H8N2S2Sn4 in C2/c, -1% isotropic strain within the (001) plane / rVV10 / volume: 16.1 Å³ per atom
Pd3Si5Ti in Imm2 / r²SCAN / volume: 16.2 Å³ per atom
Al4N6ScY in Pm, +1.2% uniaxial deformation along [001] / GGA-PBEsol / volume: 10.0 Å³ per atom
Ru3Co3Ni in I4mm, -3% biaxial strain in the (001) plane / GGA-PBEsol / volume: 11.3 Å³ per atom